Crystal	Symmetry	Functional	Bulk modulus B [GPa]
tetragonal HfPtIn5	No. 123	DFT-HSE06	89
tetragonal RuCo3Al4	No. 123	PET-OMat-S (machine-learned potential)	178
trigonal HgMg7S6Se2	No. 156	PET-OMat-S (machine-learned potential)	51
Pd2NiSi4	R-3m	SevenNet-l3i5 (machine-learned potential)	123
monoclinic ordered In0.6Al0.4As	No. 12	PET-OMat-S (machine-learned potential)	63
trigonal SiBi4Se7	No. 164	rVV10	40
monoclinic C4H4I2HgN2	No. 15	rVV10	12
orthorhombic Co3Ga	No. 63	DFT-PBEsol	211